First-principles data

Task: estimate the PBEsol result for lanthanum nitride (La2N3) (P-3m1, no. 164).
Answer: ΔEf -0.43 eV/atom

Q: What does SCAN+rVV10 give for intermetallic Ni2AuIn (P4/mmm, no. 123)?
A: The ΔEf is -0.13 eV/atom.

Task: estimate the N12 result for BaMgAg2Au3 (C2).
Answer: ΔEf -0.33 eV/atom

Task: estimate the PBEsol result for barium silver phosphide (BaAg2P2) (I4/mmm, no. 139).
Answer: ΔEf -0.50 eV/atom

Task: estimate the SevenNet-l3i5 (machine-learned potential) result for RbReF6 (R-3m).
Answer: ΔEf -2.47 eV/atom

Task: estimate the LDA result for intermetallic Sc2AuIn3 (P3m1, no. 156) (remark: doubtful: it includes the strain energy of another functional's geometry).
Answer: ΔEf -0.56 eV/atom

Q: What does r²SCAN give for C6H17PN2O5 (P-1, no. 2) (remark: doubtful: it includes the strain energy of another functional's geometry)?
A: The ΔEf is -0.63 eV/atom.

Task: estimate the PBEsol result for scandium silver selenide (Sc5AgSe8) (I-4, no. 82).
Answer: ΔEf -1.47 eV/atom

Q: What does BLYP give for magnesium cobalt copper nitride (Mg2CoCuN2) (Pmmm, no. 47) (remark: doubtful: it includes the strain energy of another functional's geometry)?
A: The ΔEf is -0.43 eV/atom.

Task: estimate the AM05 result for Pt5NiAg4 (P4/mmm) (remark: doubtful: it includes the strain energy of another functional's geometry).
Answer: ΔEf 0.03 eV/atom

Q: What does PBEsol give for intermetallic CaLaCu2Pb2 (P-3m1, no. 164)?
A: The ΔEf is -0.36 eV/atom.

Q: What does mBEEF give for PNO2H6 (C2/m, no. 12) (remark: doubtful: it includes the strain energy of another functional's geometry)?
A: The ΔEf is 0.47 eV/atom.
Experimentally, PNO2H6 (Cmme) has a formation enthalpy of -180 kcal/mol, or -0.7806 eV/atom (298 K).

Task: estimate the PBEsol result for Hf6GeAs2 (P3).
Answer: ΔEf -0.77 eV/atom

Q: What does SCAN give for BaAg2SiSe2Te2 (Fmm2, no. 42) (remark: doubtful: it includes the strain energy of another functional's geometry)?
A: The ΔEf is -0.72 eV/atom.

Q: What does rev-vdW-DF2 give for NbPtS2TeSe (P1, no. 1) (P1 order with 80% unlike pairs)?
A: The ΔEf is -0.61 eV/atom.

Task: estimate the TM result for intermetallic Au3Ni4 (C2/m, no. 12) (spins ferromagnetic) (remark: doubtful: it includes the strain energy of another functional's geometry).
Answer: ΔEf 0.12 eV/atom

Q: What does PET-OMat-S (machine-learned potential) give for NaRb2Ag3BiSb (R3m)?
A: The ΔEf is -0.22 eV/atom.

Task: estimate the PBEsol result for Ca4N2BrI (R-3m, no. 166).
Answer: ΔEf -1.45 eV/atom

Q: What does PBEsol give for Sr4SbAsBr2 (P2_1/m, no. 11)?
A: The ΔEf is -1.57 eV/atom.

Q: What does r²SCAN+D3(BJ) give for hafnium niobium sulfide (HfNbS4) (P2/m, no. 10)?
A: The ΔEf is -1.53 eV/atom.

Task: estimate the MS2 result for Pb2Si3C2Ge3 (R3m, no. 160) (remark: doubtful: it includes the strain energy of another functional's geometry).
Answer: ΔEf 0.56 eV/atom

Task: estimate the PBEsol result for NaSbSe2 (C2/c).
Answer: ΔEf -0.63 eV/atom

Task: estimate the r²SCAN result for intermetallic IrCo2AgAl4 (C2, no. 5) (remark: doubtful: it includes the strain energy of another functional's geometry).
Answer: ΔEf -0.47 eV/atom

Q: What does rev-vdW-DF2 give for tin scandium telluride (SnSc4Te7) (P-3m1, no. 164)?
A: The ΔEf is -1.03 eV/atom.